Calculated properties

Within r2SCAN ΔSCF on r2SCAN+rVV10 geometries, an In atom (bonded to 3 C, and to O of the surface) of intact adsorbed InMe3 on F/a-HfO2 at 6.7 F atoms nm⁻² (0.84 nm⁻² coverage) (remark: not checked against measurements; one small patch, and a learned potential made the glass; the surface is metastable, as it has a lower form) is found to have a core-level shift (CLS) of In 3d5/2 relative to indium coordinated by 3 C in a free trimethylindium molecule of -0.51 eV, an initial-state contribution to the In 3d5/2 core-level shift relative to In bonded to 3 C in gaseous InMe3 of 0.78 eV and a ΔEFS, final-state In 3d5/2 shift relative to In with 3 C neighbours in free In(CH3)3 of -1.29 eV.